Computed values

formula	space group	theory	remark	result
Na3VO4·3H2O	R3, rhombohedral	r²SCAN	signs depend on the cell's orientation	ionic Pockels coefficient r22 -1.71 pm/V; ionic Pockels coefficient r33 -1.63 pm/V; ionic Pockels coefficient r11 -1.29 pm/V; ionic Pockels coefficient r51 -0.13 pm/V; ionic Pockels coefficient r41 0.38 pm/V; ionic Pockels coefficient r13 -0.30 pm/V
SrHfGe2O7	C2, monoclinic	r²SCAN	signs depend on the cell's orientation	ionic Pockels coefficient r43 -1.89 pm/V; ionic Pockels coefficient r32 -1.52 pm/V; ionic Pockels coefficient r41 1.23 pm/V; ionic Pockels coefficient r52 0.60 pm/V; ionic Pockels coefficient r61 0.57 pm/V; ionic Pockels coefficient r22 -0.51 pm/V
Mg2B24C	P-4n2, tetragonal	r²SCAN	signs depend on the cell's orientation	ionic Pockels coefficient r13 0.00 pm/V; ionic Pockels coefficient r51 0.02 pm/V
ZnAl10O16	R3m, rhombohedral	r²SCAN	signs depend on the cell's orientation	ionic Pockels coefficient r33 0.16 pm/V; ionic Pockels coefficient r22 -0.06 pm/V; ionic Pockels coefficient r13 -0.03 pm/V; ionic Pockels coefficient r51 0.01 pm/V
LaRhTe	F-43m, cubic	r2SCAN and r2SCAN+rVV10	signs depend on the cell's orientation	ionic Pockels coefficient r41 -3.49 pm/V
Mg3InGaO6	R3m	r²SCAN	signs depend on the cell's orientation	ionic Pockels coefficient r33 1.22 pm/V; ionic Pockels coefficient r22 0.10 pm/V; ionic Pockels coefficient r51 -0.10 pm/V; ionic Pockels coefficient r13 0.13 pm/V
Li2CdGeS4	Pmn21, orthorhombic	r²SCAN	signs depend on the cell's orientation	ionic Pockels coefficient r33 0.04 pm/V; ionic Pockels coefficient r23 0.29 pm/V; ionic Pockels coefficient r51 0.25 pm/V; ionic Pockels coefficient r42 -0.13 pm/V; ionic Pockels coefficient r13 0.07 pm/V
Ba4Ti11O26	P1, triclinic	r²SCAN	signs depend on the cell's orientation	ionic Pockels coefficient r61 -6.45 pm/V; ionic Pockels coefficient r23 -5.52 pm/V; ionic Pockels coefficient r33 -4.19 pm/V; ionic Pockels coefficient r13 -3.73 pm/V; ionic Pockels coefficient r11 3.69 pm/V; ionic Pockels coefficient r21 3.60 pm/V
MgZnS2	Pna21, orthorhombic	r²SCAN	signs depend on the cell's orientation	ionic Pockels coefficient r33 0.30 pm/V; ionic Pockels coefficient r42 -0.02 pm/V; ionic Pockels coefficient r51 -0.06 pm/V; ionic Pockels coefficient r13 -0.08 pm/V; ionic Pockels coefficient r23 -0.10 pm/V
Ba(PF6)2	P-4m2, tetragonal	r2SCAN and r2SCAN+rVV10	signs depend on the cell's orientation	ionic Pockels coefficient r51 1.92 pm/V; ionic Pockels coefficient r13 0.87 pm/V
Ag3PdF7	Cm, monoclinic	r²SCAN	signs depend on the cell's orientation	ionic Pockels coefficient r51 0.37 pm/V; ionic Pockels coefficient r31 2.99 pm/V; ionic Pockels coefficient r33 1.62 pm/V; ionic Pockels coefficient r21 2.79 pm/V; ionic Pockels coefficient r62 2.46 pm/V; ionic Pockels coefficient r13 3.90 pm/V
Sr2CdAs2	Cmc21, orthorhombic	r2SCAN and r2SCAN+rVV10	signs depend on the cell's orientation	ionic Pockels coefficient r33 -0.25 pm/V; ionic Pockels coefficient r13 0.55 pm/V; ionic Pockels coefficient r42 -0.44 pm/V; ionic Pockels coefficient r23 0.08 pm/V; ionic Pockels coefficient r51 0.04 pm/V